DFT results

According to GGA-PBEsol, AlIn₂P₂As (No. 156) has an elastic Debye temperature θ_D of 312.7 K.

According to GGA-PBEsol, Ti₃TaSi₃Ge (No. 6) (+2.4% shear strain between [100] and [010]) has a DOS near E_F (about ±0.2 eV) of 0.597 states/eV per atom, an E_strain of 1.838 meV per atom and a shear stress of 1.648 GPa.

At the r2SCAN meta-GGA level, Nb2WMoSe8 (Imm2) (remark: doubtful: it includes the strain energy of another functional's geometry) shows a formation energy per atom of -0.82 eV/atom.

At the GGA-PBE level, Al₅CuCo (No. 8) shows an atomic volume of 14.3 Å³ per atom.

At the MACE-MPA-0 (machine-learned potential) level, MgCdScGa3O8 (R3m) shows a formation energy per atom of -2.29 eV/atom.

According to HSE06@PBE, HfGeO₄ (No. 11) has a calculated min. direct gap of 5.208 eV.

At the GGA-PBE level, Ru₂LaAs₂ (No. 139) (on the lattice of LaRu2Si2) shows a ρλ figure of merit for c-axis transport of 10.36 10⁻¹⁶ Ω m².

At the GGA-PBEsol level, hcp Ag (-1.5% biaxial strain in the (0001) plane) shows a DOS near E_F (about ±0.2 eV) of 0.289 states/eV per atom, a ⟨v_F⟩ of 13.06 10⁵ m/s and an avg. in-plane stress (+ = tension) of -3.324 GPa.

According to SevenNet-0 (machine-learned potential), Zn₄Hg₃MgS₈ (No. 6) has an atomic volume of 23.0 Å³ per atom.

At the RPBE level, ZrTi3O8 (Cmmm) (+1.5% shear strain between [100] and [010]) shows an orientationally averaged effective hole mass (harmonic average) of 2.870 m_e, an E_strain of 0.233 meV per atom and a shear stress of 0.587 GPa.

At the revPBE level, MoZrO₅ (No. 6) (+1% biaxial strain in the (010) plane, other dimensions held) (remark: doubtful: the k-points may have missed a band edge, or a crossing of bands) shows an electron effective mass of 0.79 m_e.

According to GGA-PBE, AlGaP₂ (No. 8) has an atomic volume of 20.9 Å³ per atom.